Compound; Symmetry; System; Functional; Result
Sc2In2GaN5; R3m; -; PET-OMat-S (machine-learned potential); E_f -0.7 eV per atom
trigonal Ag8AlCu7; P3m1, No. 156; uniaxially strained by +0.75% along [11-20]; EAM (force field); "strain-induced change in total energy 0.233 meV per atom; applied uniaxial stress (σ > 0 for tension) 0.648 GPa"